Calculated properties

OFR2 run on Cu2HgSnTe4 (I-42m), Mn substituting for Cu, 1 in 8 (remark: doubtful: the moment doesn't fit the electron count, so bands are partly filled on this k-mesh) finished: net magnetic moment of the simulation cell (spin only) = 4.742 μB, maximum local spin moment = 4.202 μB
DFT (r2SCAN) run on MgSc4C2S (No. 187), neutral antisite sulfur on the carbon sublattice, 32-atom host supercell finished: mean outward relaxation of the nearest neighbours around the defect = 0.171 angstrom, greatest distance moved by any host atom = 0.228 angstrom
r²SCAN+D3(BJ) run on PoBiBr (P3m1), sheet, 1 layer finished: formation energy per atom = -0.48 eV/atom
PBEsol+D3 run on ordered CdS0.1Se0.5Te0.4 (No. 1), iodine atom occupying a tellurium lattice site (site 1 of 4), 1 out of 8 (remark: doubtful: it includes the strain energy of another functional's geometry) finished: substitution energy E_sub = -0.09 eV
PET-OMat-S (machine-learned potential) run on CsCu3S2 (P-3m1), As substituting for S, 1 in 12 finished: substitution energy E_sub = 1.92 eV
DFT-PBEsol run on dittmarite-type KH2CoPO5, arsenic atom occupying a phosphorus lattice site, 1 out of 4 (remark: doubtful) finished: theoretical largest gap near EF = 0.868 eV
DFT (r2SCAN) run on Ti3TaNb2Ru6(10-10) surface (No. 164), d_slab = 7.6 Å finished: work function = 3.79 eV
r²SCAN+rVV10 run on Ba2LaRuO6 (No. 148), tin atom occupying a ruthenium lattice site, 1 out of 4 (remark: not the ground state) finished: theoretical largest gap near EF = 0.891 eV, theoretical energy gap between occupied and unoccupied states = 0.000 eV
r²SCAN+SOC run on Sc2Au4ZnGa(11-20) surface (No. 166), d_slab = 11.5 Å finished: DOS near EF (about ±0.2 eV) = 0.485 states/eV per atom
DFT-PBEsol run on VP2O7 (P1) (remark: doubtful: it relaxed to a cell whose proportions differ from the given one's by over 8%) finished: maximum local spin moment = 0.725 μB
r²SCAN50 run on Cs2NaFeBr6 (I4/mmm), Ra substituting for Cs, 1 in 6 (remark: not the ground state) finished: net magnetic moment of the simulation cell (spin only) = 14 μB, maximum local spin moment = 4.270 μB
PET-OMAD-S (machine-learned potential) run on Mg2InN (P63/mmc) finished: compression modulus = 64 GPa